First-principles data

r2SCAN gives GeV₄S₈ [I4̄m2, no. 119] an elastic stiffness C13 of 35.0 GPa and an elastic stiffness C66 of 36.0 GPa. r2SCAN gives FeWV₂ [P4/mmm, no. 123] an elastic stiffness C66 of 47.8 GPa. r2SCAN gives Co₃Ta₂Si [P6₃/mmc, no. 194] an elastic stiffness C12 of 117 GPa. r2SCAN predicts that Cr₄TiSc [I4̄m2, no. 119] has an elastic stiffness C12 of 32.6 GPa and an elastic stiffness C13 of 11.6 GPa.